DFT results

β-sodium gallate (010), 10.8 Å slab by PBEsol+D3 (remark: doubtful: it includes the strain energy of another functional's geometry) => surface energy 1.41 J/m2
YCoGe2 (100) (Cmcm), 10.2 Å slab by DFT (PBEsol) => surface energy 1.54 J/m2
ScBiSe3 (P21/m), (010) surface, 5.9 Å film by PET-OMAD-S (machine-learned potential) => surface energy 0.68 J/m2
CoPtNi2 (I-4m2), (100) surface, 9.0 Å film by HISS (remark: doubtful: it includes the strain energy of another functional's geometry) => surface energy 1.28 J/m2
BaScSi (101) (P4/nmm), 8.0 Å slab by r2SCAN meta-GGA => surface energy 0.90 J/m2
Pb3Sn2Se5 (100) (Immm), 8.5 Å slab by r2SCAN meta-GGA => surface energy 0.23 J/m2
cesium tetrafluoroantimonate(III) (CsSbF4) (C2), (100) facet, 7.5 Å slab by DFT-LDA => surface energy 0.20 J/m2
MgLa2ZrO6 (010) (P2_1/c), 8.6 Å slab by TM (remark: doubtful: it includes the strain energy of another functional's geometry) => surface energy 1.35 J/m2
Ca4Zn3In (100) (I4/mmm), 10.4 Å slab by r2SCAN meta-GGA => surface energy 0.72 J/m2
MgPd5Al4 (110) (P4/mmm), 8.6 Å slab by r2SCAN meta-GGA => surface energy 1.33 J/m2
LuAu3 (100) (Pmmn), 7.4 Å slab by r2SCAN meta-GGA => surface energy 1.07 J/m2
MgRh4Se8 (001) (F-43m), 5.2 Å slab by DFT (PBEsol) => surface energy 0.41 J/m2